According to ωB97M-V/SMD//B3LYP-D4 with no outer waters, the aqueous conversion of [TiO(C2H3O2)(OH)3(H2O)]²⁻ (distorted octahedral, singlet, ligand bound by 1 carboxyl O) to [Ti(C2H3O2)(OH)5]²⁻ (octahedral, singlet, ligand bound by 1 carboxyl O) (balanced by liquid water; ligand, in any protonation state: acetate) (remark: not checked against measurements) has a standard Gibbs energy change at 25 °C of 4.2 kJ/mol.
At the LC-ωPBE-D3(BJ)/SMD//B3LYP-D4 with no outer waters level, the aqueous conversion of [Zn(NH3)(H2O)5]²⁺ (octahedral, singlet) to [Zn(NH3)(H2O)4]²⁺ (trigonal bipyramidal, singlet) (H₂O(l) used to balance the equation) (remark: not checked against measurements) shows a standard Gibbs energy change at 25 °C of 2.1 kJ/mol.
According to r2SCAN-D4/SMD//B3LYP-D4 with no outer waters, the aqueous conversion of [Sc(C2H5NO2)(OH)(H2O)4]²⁺ (pentagonal bipyramidal, singlet, ligand bound by 2 carboxyl O, protonated at amine N) to [Sc(C2H5NO2)(OH)(H2O)5]²⁺ (capped octahedral, singlet, ligand bound by 1 carboxyl O, protonated at amine N) (balanced by liquid water; ligand, in any protonation state: glycinate) (remark: not checked against measurements) has a standard Gibbs energy change at 25 °C of 7.6 kJ/mol.
At the LC-ωPBE-D3(BJ)/SMD//B3LYP-D4 with no outer waters level, the aqueous conversion of [Mg(C2H6O7P2)(H2O)4] (octahedral, singlet, ligand bound by 2 phosphoryl O, protonated at alcohol O and phosphoryl O ×2) to [Mg(C2H6O7P2)(H2O)5] (octahedral, singlet, ligand bound by 1 phosphoryl O, protonated at alcohol O and phosphoryl O ×2) (balanced by liquid water; ligand, in any protonation state: 1-hydroxyethane-1,1-diphosphonate) (remark: not checked against measurements) shows a standard Gibbs energy change at 25 °C of 7.0 kJ/mol.
At the ωB97M-V/SMD//B3LYP-D4 with no outer waters level, the aqueous conversion of [Ru(C2H6NO)(H2O)4]²⁺ (octahedral, doublet, ligand bound by 1 alcohol O and 1 amine N) to [Ru(C2H7NO)(OH)(H2O)4]²⁺ (octahedral, doublet, ligand bound by 1 amine N, protonated at alcohol O) (balanced by liquid water; ligand, in any protonation state: ethanolamine) (remark: not checked against measurements) shows a standard Gibbs energy change at 25 °C of 23.5 kJ/mol.
At the LC-ωPBE-D3(BJ)/SMD//B3LYP-D4 with no outer waters level, the aqueous conversion of [Cu(CO3)(H2O)2]⁻ (T-shaped, singlet, ligand bound by 1 O) to [Cu(HCO3)(OH)]⁻ (linear, singlet, ligand bound by 1 O, protonated at O) (balanced by liquid water; ligand, in any protonation state: carbonate) (remark: not checked against measurements) shows a standard Gibbs energy change at 25 °C of -20.0 kJ/mol.
At the ωB97M-V/SMD//B3LYP-D4 with no outer waters level, the aqueous conversion of [Cu(C2F3O2)(H2O)3] (distorted tetrahedral, singlet, ligand bound by 1 carboxyl O) to [Cu(C2F3O2)(H2O)2] (T-shaped, singlet, ligand bound by 1 carboxyl O) (balanced by liquid water; ligand, in any protonation state: trifluoroacetate) (remark: not checked against measurements) shows a standard Gibbs energy change at 25 °C of -8.1 kJ/mol.
According to PBE0-D3(BJ)/SMD//B3LYP-D4 with no outer waters, the aqueous conversion of [SnF(H2O)3]⁺ (distorted seesaw, singlet) to [SnF(H2O)2]⁺ (trigonal pyramidal, singlet) (H₂O(l) used to balance the equation) (remark: not checked against measurements) has a standard Gibbs energy change at 25 °C of 2.0 kJ/mol.
At the PBE0-D3(BJ)/SMD//B3LYP-D4 with no outer waters level, the [ZnBr(H2O)5]⁺(aq) → [ZnBr(H2O)4]⁺(aq) step (octahedral → TBP, both in the singlet state) (H₂O(l) used to balance the equation) (remark: not checked against measurements) shows a standard Gibbs energy change at 25 °C of -5.4 kJ/mol.
According to LC-ωPBE-D3(BJ)/SMD//B3LYP-D4 with no outer waters, the aqueous conversion of [FeCl(H2O)5]⁺ (octahedral, quintet) to [FeCl(H2O)4]⁺ (trigonal bipyramidal, quintet) (H₂O(l) used to balance the equation) (remark: not checked against measurements) has a standard Gibbs energy change at 25 °C of 5.2 kJ/mol.
According to r2SCAN-D4/SMD//B3LYP-D4 with no outer waters, the aqueous conversion of [TaOF3(OH)(H2O)]⁻ (distorted octahedral, singlet) to [TaF3(OH)3]⁻ (octahedral, singlet) (H₂O(l) used to balance the equation) (remark: not checked against measurements) has a standard Gibbs energy change at 25 °C of -3.0 kJ/mol.
According to ωB97M-V/SMD//B3LYP-D4 with no outer waters, the aqueous conversion of [Ba(HO2)(OH)(H2O)6] (distorted dodecahedral, singlet, ligand bound by 1 O, protonated at O) to [Ba(HO2)(OH)(H2O)5] (capped trigonal prismatic, singlet, ligand bound by 1 O, protonated at O) (balanced by liquid water; ligand, in any protonation state: peroxide) (remark: not checked against measurements) has a standard Gibbs energy change at 25 °C of 7.4 kJ/mol.
According to ωB97M-V/SMD//B3LYP-D4 with 12 explicit outer waters and a learned potential's vibrations, the aqueous conversion of [Bi(C2H3N3)(OH)(H2O)6]²⁺ (dodecahedral, singlet, ligand bound by 1 ring N, protonated at ring N) to [Bi(C2H3N3)(OH)(H2O)5]²⁺ (capped trigonal prismatic, singlet, ligand bound by 1 ring N, protonated at ring N) (balanced by liquid water; ligand, in any protonation state: 1,2,4-triazole) (remark: not checked against measurements; unsure by about 10 kJ/mol) has a standard Gibbs energy change at 25 °C of 21.0 kJ/mol.
According to ωB97M-V/SMD//B3LYP-D4 with no outer waters, the aqueous conversion of [Co(NH2OH)2(H2O)4]²⁺ (octahedral, quartet, ligand bound by 1 O on N and 1 amine N, protonated at O on N and amine N) to [Co(NH2OH)2(H2O)3]²⁺ (trigonal bipyramidal, quartet, ligand bound by 2 O on N, protonated at amine N ×2) (balanced by liquid water; ligand, in any protonation state: hydroxylamine) (remark: not checked against measurements) has a standard Gibbs energy change at 25 °C of 26.7 kJ/mol.
At the ωB97M-V/SMD//B3LYP-D4 with no outer waters level, the aqueous conversion of [In(NO3)3(H2O)3] (octahedral, singlet, ligand bound by 3 O) to [In(NO3)3(H2O)2] (pentagonal bipyramidal, singlet, ligand bound by 5 O) (balanced by liquid water; ligand, in any protonation state: nitrate) (remark: not checked against measurements) shows a standard Gibbs energy change at 25 °C of -3.9 kJ/mol.
At the PBE0-D3(BJ)/SMD//B3LYP-D4 with no outer waters level, the aqueous conversion of [Al(C3H6NO3)(H2O)4]²⁺ (octahedral, singlet, ligand bound by 1 amine N and 1 carboxyl O, protonated at alcohol O) to [Al(C3H7NO3)(OH)(H2O)4]²⁺ (octahedral, singlet, ligand bound by 1 carboxyl O, protonated at alcohol O and amine N) (balanced by liquid water; ligand, in any protonation state: L-serinate) (remark: not checked against measurements) shows a standard Gibbs energy change at 25 °C of 9.4 kJ/mol.